First-principles data

hybrid DFT (HSE06) predicts that CsAcTiS4 [P21/m] has a computed smallest valence-to-conduction band separation at the same k-point of 3.36 eV, a computed electronic band gap E$_{g}$ with SOC included of 3.31 eV and a computed E$_{g}$^dir (with SOC) of 3.36 eV. hybrid DFT (HSE06) predicts that C$_{34}$H$_{32}$N$_{2}$S$_{2}$ [No. 2] has a computed smallest valence-to-conduction band separation at the same k-point of 2.44 eV and a computed electronic band gap E$_{g}$ with SOC included of 2.44 eV. hybrid DFT (HSE06) gives CsZnGaAs$_{2}$ [No. 12] a computed smallest valence-to-conduction band separation at the same k-point of 1.09 eV and a computed electronic band gap E$_{g}$ with SOC included of 0.92 eV. hybrid DFT (HSE06) predicts that TlCd(NO$_{2}$)$_{3}$ [No. 146] has a computed smallest valence-to-conduction band separation at the same k-point of 3.89 eV, a computed electronic band gap E$_{g}$ with SOC included of 3.67 eV and a computed E$_{g}$^dir (with SOC) of 3.69 eV.